{"formula": "a-SiO₂ with an OH site density of 4.1 sites/nm²", "case": "reaction [C2H3O2]* + HfCp(NMe2)3 → NMe2* + [C2H3O2]Hf(C5H5)(NMe2)2 (HfCp(NMe2)3 = (cyclopentadienyl)tris(dimethylamido)hafnium) at a full inhibitor layer of acetic acid (bound by AcOH + OH* → C2H3O2* + H2O; 3.4 per nm²), less one molecule per cell,, 1.45 nm² cell", "xc": "rev-vdW-DF2//r2SCAN+rVV10", "remark": "not checked against measurements; one patch of a glass that a learned potential made; the slab has a lower form", "energy change of reaction from isolated reactants to adsorbed products [eV]": -0.82}
{"formula": "surface reaction cyclo[CH(O)CH₂CH₂CHCHCH](ads) → cyclo[CCH(O)CH₂CH₂CHCH](ads) + H(ads) on Ru(101̄1)", "xc": "rev-vdW-DF2", "remark": "not checked against measurements", "surface reaction energy ΔE, each adsorbate in its own cell [eV]": -0.29}
{"formula": "the reaction Ru(cyclo[CCHCHCHCH])* → Ru* + cyclo[CCHCHCHCH]* on Al-terminated RuAl(100)", "xc": "optB88-vdW//rev-vdW-DF2", "remark": "this method puts whole depositions too far uphill", "surface reaction energy ΔE, each adsorbate in its own cell [eV]": 0.71}
{"formula": "the reaction CH3O* → CH3* + O* on Al/Ni-terminated NiAl(110)", "xc": "r2SCAN+rVV10//rev-vdW-DF2", "remark": "not checked against measurements", "surface reaction energy ΔE, each adsorbate in its own cell [eV]": -0.40}